{"compound": "RuRhAl2", "space_group": "No. 123", "method": "DFT (LDA)", "lowest optical-branch frequency at the BZ center (negative for an imaginary mode) [cm-1]": 152.0}
{"compound": "LaScAsTe", "space_group": "R3m", "method": "OFR2", "average volume per atom [Å^3/atom]": 26.4}
{"compound": "La2CrCoO6", "space_group": "No. 148", "method": "DFT-PBEsol", "largest single-site spin moment (m_max) [μ_B]": 2.244}
{"compound": "Hf2MnVPt4", "space_group": "Cmmm", "method": "PET-OMat-S (machine-learned potential)", "Voigt–Reuss–Hill shear modulus [GPa]": 69.41, "Young's modulus (Voigt–Reuss–Hill average) [GPa]": 179.8, "Poisson's ratio (Hill)": 0.295, "longitudinal wave speed cL in a polycrystal [km s⁻¹]": 3.854, "S-wave velocity of the polycrystalline material [km s⁻¹]": 2.078, "Debye characteristic temperature from elastic data [K]": 273.8}
{"compound": "TaNbWCu3", "space_group": "No. 6", "method": "PET-OMat-S (machine-learned potential)", "remark": "without LO-TO splitting", "highest Γ-point phonon frequency [cm-1]": 236}
{"compound": "Zn2CdAl3Bi3Te3", "space_group": "No. 8", "method": "AM05", "remark": "doubtful: it includes the strain energy of another functional's geometry", "mixing enthalpy with respect to R3m CdAlBiTe and R3m ZnAlBiTe [meV/atom]": -0.952}
{"compound": "CsK3H4O4", "space_group": "No. 1", "method": "SevenNet-0 (machine-learned potential)", "bulk modulus B [GPa]": 23}
{"compound": "InGaAsP", "space_group": "No. 115", "method": "DFT-PBEsol", "lowest optical-branch frequency at the BZ center (negative for an imaginary mode) [cm-1]": 48.07}
{"compound": "Rb2BiSbO4", "space_group": "No. 5", "method": "DFT-r2SCAN", "heat of formation [eV/atom]": -1.55}
{"compound": "Mg3CdO4", "space_group": "No. 166", "method": "HSE06+BSE", "binding energy E_bind of the lowest momentum-direct exciton [eV]": 0.670, "refractive index at λ = 589 nm from the Bethe–Salpeter equation": 1.942}
{"compound": "NaAlHfO4", "space_group": "I-4", "system": "on the lattice of NaAlVO4", "method": "DFT (LDA)", "theoretical energy gap [eV]": 4.36}
{"compound": "AgK2Rb2F5", "space_group": "No. 12", "method": "PET-MAD-S 1.6+D3(BJ) (machine-learned potential)", "remark": "doubtful: the cell is unstable against strain in DFT", "bulk modulus B [GPa]": 39}
{"compound": "cubic BAs", "method": "DFT-HSE06", "theoretical energy gap [eV]": 1.86, "measured": "band gap 1.81 eV (cubic)"}
{"compound": "Mn3Al2Sn", "space_group": "P-3m1", "method": "optB88-vdW", "remark": "doubtful: it includes the strain energy of another functional's geometry", "heat of formation [eV/atom]": 0.08}
{"compound": "Ti3SnO8", "space_group": "No. 71", "method": "MACE-MPA-0+D3(BJ) (machine-learned potential)", "heat of formation [eV/atom]": -2.87}
{"compound": "CdSb2", "space_group": "No. 98", "method": "DFT-r2SCAN", "lattice constant a [angstrom]": 8.716, "lattice constant c [angstrom]": 5.074, "density [g/cm^3]": 6.133, "mean nearest-neighbour (NN) spacing [angstrom]": 2.862}
{"compound": "NbAg4", "space_group": "I4/m", "method": "vdW-DF2", "average volume per atom [Å^3/atom]": 19.6}
{"compound": "NbV2C2", "space_group": "R-3m", "method": "MACE-MPA-0 (machine-learned potential)", "average volume per atom [Å^3/atom]": 11.1}
{"compound": "Ag2ZnO2", "space_group": "No. 72", "method": "DFT-PBEsol", "remark": "without LO-TO splitting", "highest Γ-point phonon frequency [cm-1]": 620}
{"compound": "CaMgPd2Si2", "space_group": "No. 164", "system": "on the lattice of CaMgPd2Ga2", "method": "DFT-r2SCAN", "theoretical energy gap [eV]": 0.00}
{"compound": "Ba4Mg2CuAuSn4", "space_group": "Imm2", "method": "DFT-r2SCAN", "lattice constant a [angstrom]": 4.780, "cell length b [angstrom]": 20.08, "lattice constant c [angstrom]": 8.332, "density [g/cm^3]": 5.537, "mean nearest-neighbour (NN) spacing [angstrom]": 3.030}
{"compound": "GePtO4", "space_group": "No. 109", "method": "DFT-HSE06", "theoretical energy gap [eV]": 2.83}
{"compound": "ZnSnPAs", "space_group": "No. 24", "method": "DFT-r2SCAN", "density [g/cm^3]": 5.037, "mean nearest-neighbour (NN) spacing [angstrom]": 2.443, "lattice constant a [angstrom]": 5.740, "cell length b [angstrom]": 5.764, "lattice constant c [angstrom]": 11.56, "average Zn-site bond length (4 nearest neighbors) [angstrom]": 2.423}
{"compound": "Li4CuNI2", "space_group": "No. 71", "method": "DFT (LDA)", "heat of formation [eV/atom]": -1.09}